Computed values

Within PBEsol ΔSCF on r2SCAN geometries, the (Cd_In–S_P) defect complex in indium monophosphide (InP) (charge 0, atom: P with 1 Cd at 2.52 Å and 3 In at 2.53 to 2.54 Å, 2.5 Å from the defect) (remark: such values missed their lab check, which had only other elements; one k-point can split like atoms by about 0.3 eV) is found to have a core-level P 2p binding-energy shift (relative to the perfect crystal) of -0.21 eV.